Calculated properties

With Boltzmann equation in r2SCAN, we obtain for Ga2SnO4F2 (Pnma, No. 62) a proportion of κL due to wave-like phonon tunnelling at 300 K (Boltzmann equation, r2SCAN) of 8.04 %, a lattice thermal conductivity anisotropy ratio κ_max/κ_min at 300 K (BTE, r2SCAN) of 1.20, a minimum over directions of the lattice thermal conductivity κl at 300 K from r2SCAN Boltzmann transport of 5.48 W/m-K, an average phonon linewidth-to-frequency ratio at 300 K from the Boltzmann transport equation with r2SCAN of 1.70 % and an avg. lattice thermal conductivity (LTC) at 300 K with the r2SCAN meta-GGA of 5.88 W/m-K.

Calculations on LiCu2Si (Fm-3m) with r²SCAN yield a magnetic moment per atom of 0.00 μB/atom.